{"compound": "CsAgO₂", "space_group": "C2/c, no. 15", "method": "DFT-PBEsol", "lowest optical-branch frequency at the BZ center (negative for an imaginary mode) [cm⁻¹]": 49.31, "ε∞ (isotropic average)": 3.867, "isotropically averaged refractive index n(λ → ∞)": 1.966}